[PBE] Ba2SeSO6 [Pm, no. 6] (remark: doubtful: it includes the strain energy of another functional's geometry): mixing energy relative to BaSO3 and BaSeO3 in the P21/m structure = 0.706 meV atom⁻¹